First-principles data

MgCd2SSe2 (space group Imm2), (010) surface, 12.6 Å film
functional: vdW-DF
EA: 4.20 eV

TaVW4Mo2 (space group P-4m2), neutral tungsten vacancy (site 3 of 3), vs. pure elements, 32 atoms/cell
functional: DFT-PBEsol
E_form: 4.02 eV

Sc2HfIr2 (space group P-3m1)
functional: DFT (LDA)
density of states N(E) averaged over approximately E_F ± 0.4 eV: 0.617 states/eV per atom

InSnSb (11-20) surface (space group R3m), 8.5 Å slab
functional: r²SCAN+SOC
density of states N(E) averaged over approximately E_F ± 0.2 eV: 0.263 states/eV per atom

Nb6WPd (100) surface (space group I4/mmm), 11.4 Å slab
functional: r²SCAN+rVV10
density of states N(E) averaged over approximately E_F ± 0.2 eV: 0.991 states/eV per atom

Ge4SeTe3 (space group P2/c)
functional: DFT-HSE06
calculated VBM–CBM gap: 0.68 eV

D019 WIr3, manganese substitutional on tungsten, 25% Mn doping
functional: DFT-r2SCAN
a-axis lattice constant: 5.496 Å
c lattice constant: 4.395 Å
⟨d⟩ from the doped site to its 12 NNs: 2.742 Å
per-atom volume change ΔV/V_0: -0.504 %

CrCo4 (001) surface (space group I4/m), 5.2 Å slab
functional: PBEsol+DMFT
largest paramagnetic-state d-shell local moment at long times: 3.625 Bohr magnetons
maximum short-time (τ = 0) d-shell moment: 3.875 Bohr magnetons

KHfO3 (110) surface (space group C2/c), 7.7 Å slab
functional: HSE12s
calculated VBM–CBM gap: 4.63 eV

MgYPd5AsP (space group P4mm)
functional: MACE-MPA-0 (machine-learned potential)
G_VRH: 33.01 GPa
Young's modulus (Voigt–Reuss–Hill average): 90.40 GPa
highest phonon frequency at q = 0 for the cell used in the calculation: 293.6 cm^-1
energy of mixing ΔE_mix (reference states: MgYPd5P2 and MgYPd5As2, both in space group P4/mmm): 5.566 meV atom⁻¹
Poisson's ratio from the Hill-averaged bulk and shear moduli: 0.369
polycrystalline P-wave velocity: 4.367 km/s

Na2TiTeO6 (11-20) surface (space group R-3), 8.1 Å slab
functional: r²SCAN+D3(BJ)-ATM
surface energy σ: 1.37 J m⁻²

Ti3AgS6 (space group P-31c), bromine substitutional on sulfur, 1/24 substitution
functional: TM
density of states N(E) averaged over approximately E_F ± 0.4 eV: 0.510 states/eV per atom

Pd4Ag3Ga (100) surface (space group I4/mmm), 6.2 Å slab
functional: HSEsol
remark: doubtful: it includes the strain energy of another functional's geometry
surface energy σ: 1.31 J m⁻²

Ga7P3As3Sb (space group Cm), neutral phosphorus-on-arsenic antisite defect (site 2 of 3), vs. pure elements, 42 atoms/cell
functional: MS-B86bl
remark: doubtful: it includes the strain energy of another functional's geometry
E_form: -0.13 eV

rock-salt CeO, neutral oxygen vacancy, 32-atom supercell, Ce-rich conditions
functional: DFT-PBEsol
E_form: 0.99 eV

V3Al (space group Pm-3n), bismuth substitutional on aluminum, 1/8 substitution
functional: DFT-PBEsol
density of states N(E) averaged over approximately E_F ± 0.4 eV: 1.423 states/eV per atom
max. atomic spin moment m_s: 0.000 Bohr magnetons

Sr4Bi2Sb (space group I-42d), gallium substitutional on antimony, 1/4 substitution
functional: DFT-PBEsol
substitution energy: 1.40 eV

Hf6CrPb2 (space group P-62m)
functional: PBEsol+DMFT
largest paramagnetic-state d-shell local moment at long times: 0.172 Bohr magnetons
maximum short-time (τ = 0) d-shell moment: 1.979 Bohr magnetons
effective mass enhancement: 1.040

MgY5Sc4 (110) surface (space group P4/mmm), 4.9 Å slab
functional: DFT-HSE06
electron work function: 2.61 eV

Ir4Co, film, in (0001) orientation,, approximately 11 Å thick, {111} in cubic notation, with ruthenium replacing the outermost iridium
functional: DFT (LDA)
magnetization M: 0.25 Bohr magnetons per atom

NiSbO2 (space group C222_1)
functional: DFT-HSE06
density of states N(E) averaged over approximately E_F ± 0.2 eV: 0.066 states/eV per atom
DOS spin polarization near E_F: -68.90 %
max. atomic spin moment m_s: 1.073 Bohr magnetons

SrMg2AuGa (100) surface (space group I4mm), 6.6 Å slab
functional: HSEsol
density of states N(E) averaged over approximately E_F ± 0.2 eV: 0.465 states/eV per atom

Mo2Ga2C (space group P63/mmc)
functional: r²SCAN+SOC
density of states N(E) averaged over approximately E_F ± 0.4 eV: 0.404 states/eV per atom

Sb4STe5, neutral antimony-on-tellurium antisite defect (site 2 of 3) in a sheet, vs. pure elements, 40 atoms/cell
functional: DFT (LDA)
remark: doubtful: it includes the strain energy of another functional's geometry
E_form: 0.81 eV

Fe2PVO7, film, in (010) orientation,, thickness ≈ 8 Å, indexed as {11-20} in the underlying hexagonal cell
functional: DFT-r2SCAN
VBM depth below vacuum: 5.21 eV

Cu2Al (space group Cmcm), (001) surface, 8.5 Å film
functional: WC
remark: doubtful: it includes the strain energy of another functional's geometry
surface energy σ: 1.57 J m⁻²

In3AlN3P (11-20) surface (space group P3m1), 5.3 Å slab
functional: vdW-DF2
VBM depth below vacuum: 5.20 eV

LaCu2GaGe (space group I4mm), neutral copper vacancy, vs. pure elements, 25 atoms/cell
functional: r²SCAN+SOC
remark: doubtful: it includes the strain energy of another functional's geometry
E_form: 0.99 eV

Ag5Al3 (space group R3m)
functional: DFT-r2SCAN
cell volume per atom: 16.7 Å³/atom

Ta2MoS5Se (space group Cm)
functional: rVV10
bulk elastic modulus: 54 GPa

Hf4GeSi (space group I422)
functional: DFT-PBEsol
remark: without LO-TO splitting
highest phonon wavenumber at q = 0 (without LO–TO splitting): 332 cm^-1

Zr2InN (001) surface (space group Cmcm), 6.9 Å slab
functional: HSEsol
electron work function: 3.51 eV